{"compound": "ordered Cs₀.₂₅Rb₀.₇₅CN", "space_group": "Fmm2, No. 42", "method": "r²SCAN", "average volume per atom [Å³ per atom]": 27.5}
{"compound": "YNaSe₂", "space_group": "P-3m1, No. 164", "method": "r²SCAN", "κl,avg (300 K) [W/m·K]": 3.519, "lattice contribution to the thermal conductivity normal to the c axis at 300 K [W/m·K]": 4.640, "lattice thermal conductivity in the c direction at 300 K [W/m·K]": 1.278, "κl,avg (300 K, no isotope scattering) [W/m·K]": 3.570}
{"compound": "L12 CrPt₃", "space_group": "Pm-3m, No. 221", "system": "ε_biax = +0.75% in the (001) plane", "method": "HSE", "frequency of the lowest Γ-point optical mode (negative values denote imaginary frequencies) [cm^-1]": 121.1}
{"compound": "Mg₂Ga", "space_group": "P-62m, No. 189", "measured": "Mg2Ga (P-62c): formation enthalpy -27.2 kJ/mol (derived from measured fusion and liquid mixing enthalpies, fusion and mixing calorimetry)", "method": "PBEsol+D3", "remark": "doubtful: it includes the strain energy of another functional's geometry", "formation energy per atom [eV per atom]": -0.18}
{"compound": "MnCoNiAl", "space_group": "F-43m, No. 216", "method": "HISS", "calculated band gap Eg [eV]": 0.00}
{"compound": "Hf2SiB6", "space_group": "P6/mmm", "method": "HSE", "frequency of the lowest Γ-point optical mode (negative values denote imaginary frequencies) [cm^-1]": -215.0}
{"compound": "BeZn3Te2S2", "space_group": "C2", "method": "GGA-PBEsol", "εs": 10.3}
{"compound": "ordered Ba₀.₅Ca₀.₅IrGe₃", "space_group": "Amm2, No. 38", "system": "pressurized to 6 GPa", "method": "r²SCAN", "cell parameter a [Å]": 6.242, "b-axis length [Å]": 6.218, "unit-cell parameter c [Å]": 9.938, "mass per unit volume [g/cm3]": 8.589, "avg. NN distance rNN [Å]": 2.574, "minimum first-shell coordination distance d_min of Ca [Å]": 3.227}